Calculated properties

- orthorhombic AgCu2La2 in No. 65: DFT-r2SCAN (remark: metallic, and in good metals electrons carry most of the heat) B/G ratio 3.41, longitudinal elastic wave velocity (vl) 3.33 km/s, transverse sound velocity 1.53 km/s, Debye sound velocity vD 1.72 km/s, Debye temperature 180 K, κ_min 0.44 W/m·K
- Sc7Au2S2 in Imm2: DFT-r2SCAN (remark: metallic, and in good metals electrons carry most of the heat) B/G ratio 2.09, longitudinal elastic wave velocity (vl) 5.04 km/s, transverse sound velocity 2.72 km/s, Debye sound velocity vD 3.04 km/s, Debye temperature 332 K, κ_min 0.78 W/m·K
- orthorhombic BiFeO7Y2 in No. 74: r2SCAN+U B/G ratio 1.92, longitudinal elastic wave velocity (vl) 6.66 km/s, transverse sound velocity 3.69 km/s, Debye sound velocity vD 4.11 km/s, Debye temperature 523 K, κ_min 1.4 W/m·K
- KNiAu3(CN)6 in P312: DFT-r2SCAN B/G ratio 2.84, longitudinal elastic wave velocity (vl) 3.44 km/s, transverse sound velocity 1.69 km/s, Debye sound velocity vD 1.89 km/s, Debye temperature 214 K, κ_min 0.55 W/m·K